{"formula": "AlIn₂Cu₃O₆", "sg": "No. 12", "case": "Va_Cu⁰ (4-fold site), 36-atom supercell", "xc": "PBE", "total spin moment per cell [Bohr magnetons]": 1, "largest atomic spin magnetic moment [Bohr magnetons]": 0.155}
{"formula": "InBP₂", "sg": "No. 160", "xc": "PET-OMat-S (machine-learned potential)", "remark": "without LO-TO splitting", "highest-frequency Γ mode without LO–TO splitting [cm^-1]": 701}
{"formula": "GaAg₃", "sg": "No. 221", "case": "Si_Ga, 1 in every 8 substituted", "xc": "r2SCAN", "unit-cell edge length a [Å]": 4.077, "⟨d⟩ from the doped site to its 12 NNs [Å]": 2.871, "atomic volume change ΔΩ/Ω_0 [%]": -0.206}
{"formula": "FePd2Co3Ni3", "sg": "P31m", "xc": "LDA", "net spin moment [μB per atom]": 1.14}